PtY2Si (space group Amm2) / r2SCAN+SOC / formation enthalpy -1.13 eV atom⁻¹
alpha-germanium, Li on a lattice site, 1.85% Li substitution / HSE06 / calculated largest energy gap near the Fermi level 0.251 eV / calculated E_LUMO − E_HOMO 0.000 eV
MnK2GeF6(10-10) surface (space group R-3), 3.5 Å slab / GGA-PBEsol / surface energy γ 0.17 J/m^2
Pd5HfSc4 (space group P4/mmm) / PET-OMat-S (machine-learned potential) / volume per atom 18.4 Å^3/atom